Calculated properties

At the PBEsol on r2SCAN+rVV10 geometries level, an unsupported 6-cation-layer ZrO2 (001) slab cleaved from the monoclinic P21/c phase (dopants in the second cation layer: 1 Sr for Zr and 1 O vacancy in a bare 2×1 cell of 54 Å²) (remark: the same calculation in r2SCAN+rVV10 missed its lab check; the doped film is only metastable with the dopants in the middle) shows a strontium segregation energy relative to the mid-slab position, negative values favorable of -0.626 eV per Sr.